DFT results

tetragonal (P42/nmc) phase of HfO2 doped with Mg on 3.12% of cation sites, with 1.56% of the O sites vacant for charge compensation, epitaxially strained to the (111) plane of the polar phase at 0% biaxial strain, in its own lowest-energy orientation, single Hf31MgO63 SQS by DFT (LDA) (remark: the same calculation in r2SCAN+rVV10 missed its lab check; the tetragonal cell is distorted, and is tetragonal only on average) -> mean static dielectric constant at fixed strain 30.6, out-of-plane static permittivity at fixed strain, fourfold axis about 55° from the film normal 31.1, smallest principal static relative permittivity, strain-clamped 23.2, intermediate principal low-frequency dielectric constant at constant strain, ionic plus electronic 31.9, highest principal static k value at fixed strain 36.9
loss of a C atom from CCN* to the Al/Rh-terminated RhAl(110) surface, leaving CN* + C* by rev-vdW-DF2 (remark: not checked against measurements) -> surface reaction energy ΔE, each adsorbate in its own cell 0.29 eV
amorphous oxide of In and Zn in the atomic ratio 1:5, In atom (neighbours O at 2.12, 2.17, 2.20 and 2.33 Å; H at 1.73 Å; nearest metal Zn at 3.02 Å; 1.73 Å from the defect) at an O vacancy holding one H (charge -1; as H on metal; the missing O was bonded to 3 In; nearest metals In at 2.1 Å, In at 2.1 Å, In at 2.3 Å, In at 3.5 Å and Zn at 3.5 Å) by DFT (r2SCAN) (remark: such values missed their lab check, which had only other elements; a learned potential made the glass; it may ionize in a larger cell; metals trap two of the electrons, and in HSE06 such forms are almost never as stable as charge +1) -> quadrupole coupling constant C_Q of ¹¹⁵In -337 MHz, electric-field-gradient (EFG) asymmetry η 0.85
an isolated pair of neutral Mn and Pt atoms, lowest electronic state found, head-on collision, by centre-of-mass energy by scalar-relativistic CCSD(T) (remark: not checked against measurements; lacks spin-orbit coupling, which matters here) -> distance of closest approach at 10 eV 1.543 angstrom, distance of closest approach at 30 eV 1.329 angstrom, distance of closest approach at 100 eV 1.080 angstrom
gas-phase dissociative ionization e⁻ + TeH(vinyl) → TeH + C2H3⁺ + 2 e⁻ by r²SCAN-D4//ωB97X-D3(BJ) (remark: not checked against measurements) -> 0 K thermochemical limit for the reaction 11.17 eV
the gas-phase reaction Zr2F8 → 2 ZrF4 by ωB97M(2)//PBE0-D3(BJ) (remark: not checked against measurements) -> ΔH_298 of dissociation 97.4 kJ/mol
Ga vacancy near the interface of Al2O3 on GaN(0001), 0.8 Å into the GaN from interface 1 (Ga-face (0001) GaN against Al2O3), site bonded to 3 N + 1 O by DFT (r2SCAN) (remark: one site in one model; includes a wider rearrangement of the stack; not converged with the cell's size; a broken-symmetry spin state; the same calculation in HSE06 missed its lab check) -> U_eff = E(q+1) + E(q−1) − 2E(q) at q = -1 0.64 eV
free-standing (101) slab of polar orthorhombic (Pca21) ZrO2 with 8 cation layers, polar c axis, 37 Å² surface cell with 4 H2O adsorbed per face and 1 H⁺ moved from the P+ face to the P− face by r²SCAN+rVV10 (remark: not checked against measurements) -> γ_surf (mean of both faces, relative to the crystal and free H2O at 0 K) -0.49 J/m2, relative energy ΔE taking the bulk m-phase (P21/c) and isolated H2O at 0 K as zero -106.5 meV per cation, E_rel of the parent crystal (reference: bulk monoclinic P21/c) 34.8 meV per cation, reaction energy per cell of the bare film taking up H2O (negative when exothermic) -12.180 eV
asymmetric 61.9° grain boundary (1 -5 5)/(-7 -1 1) (Σ17) in CsCl-type RuAl by r²SCAN + Landauer transport (remark: this method missed its lab check on pure metals' clean boundaries; a lower structure may exist; may not be converged) -> specific resistance 2.15 fΩ m², mean probability of electron backscattering into the (1 -5 5) grain for incidence from that grain 74.8 %, mean probability of electron backscattering into the (-7 -1 1) grain for incidence from that grain 73.1 %, G/A (Landauer) 0.3444 ×10¹⁵ S/m²
diffusion of the Si vacancy along the coincidence interface of Si-terminated CoSi2(111) with N-terminated WC-type TaN(0001), 7:12 heterointerface supercell, azimuthal angle 10.9°, misfit strain of -2.2% and -2.2% accommodated in TaN by RPBE (remark: the same calculation in r2SCAN missed its lab check; an idealized interface; a lower structure may exist; the clean interface may be only metastable) -> migration energy along [-101] 2.08 eV, migration energy along [1-21] 2.08 eV, migration barrier along the easiest direction, referenced to bulk 0.44 eV, migration barrier in the easiest direction minus the bulk's, plus the segregation energy -0.82 eV
a free-standing (001) film of 6 cation layers cut from θ (C2/m) Al2O3, indexed on a 11.8 × 2.9 × 5.6 Å cell, at -2% biaxial strain, bare by PBEsol on r²SCAN+rVV10 geometries (remark: not checked against measurements) -> γ_surf (mean of both faces, relative to the equally strained crystal) 2.03 J/m2, energy relative to the bulk α (corundum, R-3c) phase without strain 474.8 meV per cation, energy of the equally strained crystal that it was cut from relative to the bulk α (corundum, R-3c) phase without strain 128.4 meV per cation, absolute vacuum-level difference between the two surfaces 0.00 eV
reaction C3F3(g) → CF2(g) + C2F(g), parent molecule: trifluoropropargyl radical by ωB97M-V//ωB97X-D3(BJ) (remark: not checked against measurements) -> BDE(0 K) 3.92 eV
4H-SiC (space group P63mc), interstitial Ir, net spin 0 μB at charge +3 and 1 μB at charge +2 by HSE06 + one-dimensional multiphonon theory (remark: one charge is never the lowest (negative U); the carrier changes its orbital on the way; from an extrapolated curve; other routes probably dominate; depends on where the coupling is taken; such values missed their lab check badly, and real capture can be far faster) -> direct nonradiative multiphonon electron capture cross section at room temperature, initial charge state +3 5.3e-21 cm², direct nonradiative multiphonon electron capture cross section at T = 150 K, initial charge state +3 4.3e-21 cm², direct nonradiative multiphonon electron capture cross section at T = 450 K, initial charge state +3 1.3e-20 cm², nonradiative electron capture coefficient at room temperature, direct multiphonon emission, for a center initially in charge state +3 1e-13 cm³/s, Eσ for electron capture near 300 K, initial charge state q = +3 0.04 eV
gas-phase reaction SbCl3(py) → SbCl3 + pyridine, py: pyridine by a collision-limit estimate on ωB97M-V//PBE0-D3(BJ) (remark: not checked against measurements) -> log10(k∞,max/s⁻¹) at 200 °C 12.6
HMe-amd adsorbed on Al/Co-terminated CoAl(110), HMe-amd: N,N'-dimethylacetamidine by rev-vdW-DF2 -> vibrational zero-point energy change accompanying adsorption 0.07 eV, net charge of the adsorbed species by Bader analysis -0.67 e, adsorption-induced work function change at a coverage of one adsorbate per 0.91 nm² -1.43 eV, largest harmonic frequency of the adsorbed species 3283 1/cm
LaAlO3 perovskite, (001)-oriented film under +3% biaxial strain, space group Imma by r²SCAN+rVV10 (remark: not checked against measurements) -> average bond length dav of La 2.664 angstrom, d_min of La bonds 2.499 angstrom, ECoN(La) 10.9, maximum deviation of lanthanum from its ideal crystallographic position 0.00 angstrom, average bond length dav of Al 1.919 angstrom, d_min of Al bonds 1.865 angstrom
gas-phase fragmentation [CHClBrI]⁻ (weakly associated fragments) → [CClBrI]⁻ + H by ωB97M-V//ωB97X-D3(BJ) (remark: not checked against measurements) -> D(0 K) 3.20 eV
amorphous Ga2O3, O atom (bonded to 3 Ga; 3.94 Å from the defect) at an O vacancy (charge 0; the missing O was bonded to 3 Ga; nearest metals Ga at 1.5 Å, Ga at 1.7 Å, Ga at 2.0 Å, Ga at 2.8 Å and Ga at 3.1 Å) by LAK on r²SCAN geometries (remark: such values missed their lab check; a learned potential made the glass) -> ¹⁷O quadrupolar coupling constant C_Q 5.69 MHz
TiSi2(001) (Strukturbericht C54, clean surface), surface Ti atom (bonded to H and 8 Si, and to C of the adsorbate; 0.1 Å above the adsorbate-free surface's top heavy atom) beside intact adsorbed GaMe3, θ = 0.64 nm⁻² by RPBE ΔSCF on r²SCAN+rVV10 geometries (remark: its lab check passed, but had no case like this; the thin slab distorts; the surface is metastable, as it has a lower form; at best metastable, as a reacted form is lower) -> ΔBE(Ti 2p3/2) vs. the substrate peak 0.61 eV
SiI2OC(CH3)(CHC(CH3)(O))* → SiIOC(CH3)(CHC(CH3)(O))* + I* on the Si-terminated IrSi(011) surface (b < a < c) by RPBE//rev-vdW-DF2 (remark: the top lies below the separated reactants or products) -> transition-state energy relative to the adsorbed reactant -0.12 eV
gaseous Co(CO)(NO)(PF3)⁻, doublet, anion of: carbonyl(nitrosyl)(trifluorophosphine)cobalt by ωB97X-D3(BJ) -> stockholder (Hirshfeld) charge on Co -0.18 e, Hirshfeld fragment charge of CO -0.24 e, Hirshfeld charge on the nitrosyl ligand -0.35 e, Hirshfeld charge of the trifluorophosphine ligand -0.23 e, integrated spin density on the Co atom (Hirshfeld partitioning) -0.67, carbonyl ligand Hirshfeld spin population 0.23
an extra Li atom in amorphous Y2Si2O7, charge +1, mean over cells by DFT (r2SCAN) (remark: not checked against measurements; a learned potential made the glass) -> migration energy barrier to a distance of 10 Å, referenced to the lowest site 1.51 eV
gas-phase reaction In(OEt)3 + H2S → In(OEt)2(SH) + EtOH by ωB97M-V//PBE0-D3(BJ) (remark: not checked against measurements; the reactants first form a complex; the barrier from the reactants' complex may be much higher) -> one-step barrier height in enthalpy at 298 K with respect to the free reactants -42.6 kJ/mol, ΔG‡ (298 K, 1 bar), one step, relative to separated reactants 5 kJ/mol, ΔG‡ (500 K, 1 bar), one step, relative to separated reactants 39 kJ/mol, ΔG‡ (700 K, 1 bar), one step, relative to separated reactants 72 kJ/mol
gaseous tris(dimethylamido)(isopropyl)tin (Sn(iPr)(NMe2)3), Sn atom (bonded to 3 N and C), free molecule by PBEsol ΔSCF on r²SCAN+rVV10 geometries (remark: its calibration, in a metal, may not carry over) -> Sn 3d5/2 core-electron binding energy (CEBE) relative to vacuum after calibration to a single measured line 491.12 eV
low-density amorphous InGaZnO4 (5.53 g/cm³), In atom (neighbours O at 2.13, 2.13, 2.16 and 2.20 Å; nearest metal Zn at 2.82 Å; 3.67 Å from the defect) with the most spin in its sphere at an O vacancy holding one H (charge 0; as H on metal; the missing O was bonded to 1 In, 2 Ga and 1 Zn; nearest metals Ga at 1.8 Å, In at 2.5 Å, Ga at 2.6 Å, Zn at 2.6 Å and Zn at 3.3 Å) by LAK on r²SCAN geometries (remark: a learned potential made the glass; it may ionize in a larger cell; this form is never the stable one in HSE06) -> s-orbital spin population in the atom's PAW sphere 0.155 electrons, l = 1 projected spin population in the atom's PAW augmentation sphere 0.104 electrons, atomic d spin population ρd within the PAW radius -0.001 electrons
Ru(EtCp)2 adsorbed on a free monolayer of WSe2, coverage 0.66 per nm², intact by rev-vdW-DF2//r²SCAN+rVV10 (remark: not checked against measurements) -> ΔE_ads (negative means binding) -0.63 eV
SiCl2SiCl3 on Ni/Si-terminated NiSi(111) in the presence of preadsorbed silicon (2.6 × 10¹⁴ atoms/cm²), slab cell with a surface area of 1.16 nm² by rev-vdW-DF2 -> shortest silicon-silicon bond from adsorbate to surface 2.35 angstrom, max. Cl-Si bond length (adsorbate) 2.07 angstrom, Si–Si bond length in the adsorbate 2.35 angstrom
amorphous Al2O3 on bixbyite In2O3(001), O atom (bonded to 3 Al at 1.79 to 1.87 Å; 4.4 Å into the amorphous Al2O3 from the interface) in a stack by hybrid DFT (HSE06) (remark: one small model of the interface) -> q_IAO(O) in the ground state -0.87 e
B2CaRh3 (space group P6/mmm), after r2SCAN structural relaxation by LAK -> areal ballistic conductance for transport normal to the (0001) plane 0.395 ×10¹⁵ S/m², areal ballistic conductance for transport normal to the (10-10) plane 0.274 ×10¹⁵ S/m², areal ballistic conductance for transport normal to the (11-20) plane 0.285 ×10¹⁵ S/m², areal ballistic conductance for transport normal to the (10-11) plane 0.369 ×10¹⁵ S/m²
gas-phase ion-pair formation e⁻ + BH2Et → BH2⁻ + C2H5⁺ + e⁻ by CCSD(T)//ωB97X-D3(BJ) (remark: not checked against measurements; a ground state's spin is unsure) -> 0 K thermochemical limit for the reaction 12.16 eV
C (space group Fd-3m), N_C, charge state -1 by DFT (r2SCAN) -> N-C bond length (3 nearest C atoms) 1.44 angstrom, harmonic nitrogen–carbon stretch constant for the 3 closest carbon atoms 18.6 eV/Å², 4th shortest N–C interatomic distance 2.19 angstrom, bond-stretching force constant k between N and its 4th closest C atom 10.7 eV/Å²
monoclinic HfO2 (P21/c) in which yttrium takes 6.25% of the metal sites by successively filling neighboring metal planes normal to the polar phase's c axis and is compensated by vacancies at 1.56% of the oxygen positions, Hf30Y2O63 periodic cell, no epitaxial constraint, relaxed lattice by DFT (r2SCAN) (remark: not checked against measurements) -> shortest pseudocubic lattice parameter 5.142 angstrom, second-longest pseudocubic lattice parameter 5.192 angstrom, maximum pseudocubic lattice parameter 5.314 angstrom